Computed values

When cubic Mo13Nb3 [#221] is calculated with DFT-PBEsol, the density of states within about 0.4 eV of the Fermi level is 0.509 states/eV per atom. When a neutral Mg-on-Cd antisite defect in orthorhombic CdMgTe2 [#31] (vs. pure elements, 32 atoms/cell) is calculated with PET-OMat-S (machine-learned potential), the formation energy is -0.84 eV. When CaIrGa4 [Pmma] is calculated with DFT (r2SCAN), the volume is 18.2 Å³ per atom. We ran OFR2 on a neutral missing Pt atom (site 1 of 4) in tetragonal Ca2P3Pt7Sc [#119] (vs. pure elements, 26 atoms/cell) (remark: doubtful: it includes the strain energy of another functional's geometry) and found that its formation energy is 2.29 eV. We ran DFT (r2SCAN) on the (010) surface of Hf4O [Fdd2] (13.9 Å film) and found that its theoretical band gap is 0.00 eV. When tetragonal AsBiIn2 [#122] is calculated with DFT-PBEsol, the volume is 32.7 Å³ per atom. When hexagonal Ir3Ti4 [#176] is calculated with optB88-vdW, the density of states within about 0.4 eV of the Fermi level is 0.695 states/eV per atom. We ran optPBE-vdW on Sb on the Ti site in pseudobrookite MgO5Ti2 (1/12 substitution) (remark: doubtful: it includes the strain energy of another functional's geometry) and found that its substitution energy is 6.62 eV.